Simulation summary

Compound & Functional & Remark & Result \\
\hline
Re on Cd2SeTe(110) & r2SCAN with HSE06 band edges & this method failed a lab check: a barrier's change between two contacts on one III–V crystal; this method failed a lab check: a barrier's change between two nitrides or other such compounds on Si or Ge & Schottky barrier height for electrons -0.37 eV; Schottky barrier height for holes 1.47 eV \\
C2/c VS4(11-1) on P63/mmc BaAgSb(11-20) & r2SCAN+rVV10 & - & work of separation 0.67 J m-2; shortest interatomic distance across the interface 2.42 Å; interface dipole barrier 1.12 eV \\